First-principles data

DD-PBE0 on HSE06 geometries run on monoclinic hafnium dioxide, complex of an Al dopant on a Hf site and Cu in an interstitial position (Al_Hf–Cu_i), charge +3, spin 1/2, about C1 symmetry, nucleus: O with 1 Al at 2.03 Å, 3 Hf at 2.22 to 2.70 Å and 1 Cu at 2.36 Å, 2.47 Å from the atom with the most spin finished: isotropic hyperfine interaction with the oxygen-17 nucleus = -18.0 MHz, ¹⁷O anisotropic HFCC A_aniso (A∥ = A_iso + 2A_aniso) = -17.4 MHz, ¹⁷O quadrupolar coupling constant CQ = -1.80 MHz, net spin within the atom's Voronoi cell = 0.102 electrons